adsorbate-free Cu(111), reaction C5H5* → C5H4* + H* (ligand's decomposition on a metal; following CpH → C5H5* + H), A = 0.88 nm² per surface cell by transition-state theory on RPBE//r2SCAN+rVV10 => log10 of the rate constant in s⁻¹ at 100 °C -10.9, log10 of the rate constant in s⁻¹ at 200 °C -5.9, log10 of the rate constant in s⁻¹ at 300 °C -2.5, log10 of the rate constant in s⁻¹ at 400 °C -0.2
hydroxylated (001) surface of anatase TiO2, bearing 4.7 terminal OH groups per square nanometre, reaction O-H* + O-Ti(OMe)3* → (O)2Ti(OMe)2* + MeOH (later ligand exchange; following O-H* + Ti(OMe)4 → O-Ti(OMe)3* + MeOH; the grafted Ti is bonded to one O and one OH of the surface), A = 1.28 nm² per surface cell by transition-state theory on rev-vdW-DF2//r2SCAN+rVV10 (remark: r2SCAN+rVV10 missed its lab check on barriers; may be largely strain; the products lie above the transition state) => log10 of the rate constant in s⁻¹ at 100 °C 3.2, log10 of the rate constant in s⁻¹ at 200 °C 5.0, log10 of the rate constant in s⁻¹ at 300 °C 6.2, log10 of the rate constant in s⁻¹ at 400 °C 7.0
AlN(10-10) facet whose top Al atoms each carry one OH and whose top N atoms each carry one H, etch step *Al + *OH + HF(g) + HF(g) → *Al-F + HF(g) + H2O(g) (HF turning OH into H2O, with a second HF as the proton's relay), simulation cell of 0.93 nm² by transition-state theory on RPBE//r2SCAN+rVV10 (remark: not checked against measurements; the surface is metastable, as it has a lower form) => log₁₀ of the surface reaction rate constant k (s⁻¹) from the adsorbed state at 25 °C 3.6, log₁₀ of the surface reaction rate constant k (s⁻¹) from the adsorbed state at 250 °C 7.1, log₁₀ of the surface reaction rate constant k (s⁻¹) from the adsorbed state at 600 °C 9.0
a-InGaZnO4 at a surface coverage of 6.9 OH/nm², reaction O-SiH(NMe2)2* + H2O → O-SiH(NMe2)(OH)* + HNMe2 (co-reactant's ligand exchange; following O-H* + SiH(NMe2)3 → O-SiH(NMe2)2* + HNMe2; the grafted Si is bonded to one O of the surface), in-plane supercell area of 1.16 nm² by transition-state theory on r2SCAN+rVV10 (remark: this method missed its lab check on barriers; a higher saddle may lie on the way; one patch of a glass that a learned potential made) => log10 k for the surface reaction of the adsorbed reactant (k in s⁻¹, 300 °C) 4.8, log10 k for the surface reaction of the adsorbed reactant (k in s⁻¹, 400 °C) 6.0
otherwise hydrogen-terminated Si(001) 2x1 surface, reaction Si(SiH3)4(g) → Si(SiH3)3* + SiH3* (dissociative adsorption) at neighbouring atoms of two dimers in one row (bare Si and bare Si), A = 2.36 nm² per surface cell by transition-state theory on r2SCAN+rVV10 (remark: this method missed its lab check on barriers; a lower path may exist) => log10 k (s⁻¹) for barrier crossing from the adsorbed state, 400 °C 8.8, log10 k (s⁻¹) for barrier crossing from the adsorbed state, 600 °C 9.7, log10 k (s⁻¹) for barrier crossing from the adsorbed state, 800 °C 10.2, log10 k (s⁻¹) for barrier crossing from the adsorbed state, 1000 °C 10.6
hydroxylated (010) surface of β-Ga2O3 with terminal and bridging OH densities of 5.8 and 5.8 nm⁻², respectively, reaction O-H* + AlCl3 → O-AlCl2* + HCl (first ligand exchange), A = 1.37 nm² per surface cell by transition-state theory on RPBE//r2SCAN+rVV10 (remark: r2SCAN+rVV10 missed its lab check on barriers; a lower path may exist; the saddle may be that of another motion) => log10[k(100 °C)/s⁻¹], starting from an intermediate 6.3, log10[k(200 °C)/s⁻¹], starting from an intermediate 7.9, log10[k(300 °C)/s⁻¹], starting from an intermediate 9.0, log10[k(400 °C)/s⁻¹], starting from an intermediate 9.7
otherwise hydrogen-terminated Ge(001) 2x1 surface, reaction GeH3C4H9(g) → GeH2C4H9* + H* (dissociative adsorption) at the two atoms of one dimer (bare Ge and bare Ge), A = 2.56 nm² per surface cell by transition-state theory on HSE06-D3(BJ)//r2SCAN+rVV10 with a ωB97M-V cluster correction (remark: r2SCAN+rVV10 missed its lab check on barriers) => log10 k (s⁻¹) for barrier crossing from the adsorbed state, 300 °C 6.7, log10 k (s⁻¹) for barrier crossing from the adsorbed state, 400 °C 7.5, log10 k (s⁻¹) for barrier crossing from the adsorbed state, 500 °C 8.1
bare a-HfO2, reaction HfCl4 → HfCl3* + Cl* (dissociative adsorption), in-plane supercell area of 1.19 nm² by transition-state theory on r2SCAN+rVV10 (remark: this method missed its lab check on barriers; a higher saddle may lie on the way; a lower path may exist; one patch of a glass that a learned potential made) => log10 k for the surface reaction of the adsorbed reactant (k in s⁻¹, 100 °C) -3.0, log10 k for the surface reaction of the adsorbed reactant (k in s⁻¹, 200 °C) 0.3, log10 k for the surface reaction of the adsorbed reactant (k in s⁻¹, 300 °C) 2.4, log10 k for the surface reaction of the adsorbed reactant (k in s⁻¹, 400 °C) 3.9
hydroxylated α-cristobalite SiO2(101) with 4.9 single silanols per nm², reaction O-Co(iPr-amd)* + N2H4 → O-Co(NHNH2)* + HiPr-amd (co-reactant's ligand exchange; following O-H* + Co(iPr-amd)2 → O-Co(iPr-amd)* + HiPr-amd; the grafted Co is bonded to one O and one OH of the surface; iPr-amd = N,N'-diisopropylacetamidinato), A = 1.63 nm² per surface cell by transition-state theory on r2SCAN+rVV10 (remark: this method missed its lab check on barriers; the products lie above the transition state; the reference surface isn't in its lowest form; the reference surface relaxed to a lower form) => log10 k (s⁻¹) for barrier crossing from the adsorbed state, 100 °C 9.1, log10 k (s⁻¹) for barrier crossing from the adsorbed state, 200 °C 9.8, log10 k (s⁻¹) for barrier crossing from the adsorbed state, 300 °C 10.3, log10 k (s⁻¹) for barrier crossing from the adsorbed state, 400 °C 10.7
GaAs (110) surface, otherwise clean, reaction Ga(C2H5)2* → GaC2H5* + H* + C2H4(g) (β-hydride elimination; the group's β H atom goes to a surface Ga atom that is three or more bonds from its site) at two bonded surface atoms (Ga-H and As-Ga(C2H5)2), A = 1.35 nm² per surface cell by transition-state theory on HSE06-D3(BJ)//r2SCAN+rVV10 (remark: not checked against measurements; the products lie above the transition state) => log10 of the rate constant in s⁻¹ at 400 °C 2.7, log10 of the rate constant in s⁻¹ at 550 °C 4.5, log10 of the rate constant in s⁻¹ at 700 °C 5.8
β-Si3N4(0001) slab with 6.0 NH2 and 6.0 NH surface sites per nm², reaction Si-N-H* + WF6 → Si-N-WF5* + HF (next cycle's ligand exchange; following N-H* + SiCl4 → N-SiCl3* + HCl and then N-SiCl3* + NH3 → N-SiCl2(NH2)* + HCl and then N-SiCl2(NH2)* + NH3 → N-SiCl(NH2)2* + HCl and then N-SiCl(NH2)2* + NH3 → N-Si(NH2)3* + HCl; the grafted Si is bonded to one NH of the surface), in-plane supercell area of 1.50 nm² by transition-state theory on HSE06-D3(BJ)//r2SCAN+rVV10 with a ωB97M-V cluster correction (remark: r2SCAN+rVV10 missed its lab check on barriers) => log10 k for the surface reaction of the adsorbed reactant (k in s⁻¹, 400 °C) 4.9
α-Al2O3 (0001), clean surface, ligand transfer O* + COF2 → O-COF* + F*, which hands F to a top Al atom (originally bonded to 3 O), surface area of 1.37 nm² per cell by transition-state theory on HSE06-D3(BJ)//r2SCAN+rVV10 (remark: not checked against measurements; a barrierless path may exist; a higher saddle may lie on the way; the saddle covers only a later part of the step) => log10 k (k in s⁻¹) at 150 °C, starting from the adsorbed state 7.6, log10 k (k in s⁻¹) at 250 °C, starting from the adsorbed state 8.5, log10 k (k in s⁻¹) at 350 °C, starting from the adsorbed state 9.1